Formula & Symmetry & Functional & Result \\
\hline
TiPtPb intermetallic & F-43m & DD-RSH-CAM & computed band gap 0.9 eV \\
ScBr₂I & C2/m & MACE-MPA-0+D3(BJ) (machine-learned potential) & volume 33 Å³/atom \\